1. K3O(NO2) (I4cm): DFT-r2SCAN electrons per atom (filled shells, K 3p) 6.0, band centre from the valence band top (filled shells, K 3p) -13.86 eV, electrons per atom (filled shells, N 2p) 2.5, band centre from the valence band top (filled shells, N 2p) -8.45 eV, electrons per atom (filled shells, O 2p) 4.6, band centre from the valence band top (filled shells, O 2p) -3.62 eV
2. Ba2 Cu1 Pd4 Sn3 (P-4m2): DFT-r2SCAN absorption of a small sphere in water (400 to 700 nm) 30 μm²/μm³, absorption of a small sphere in water (700 to 1350 nm) 7.0 μm²/μm³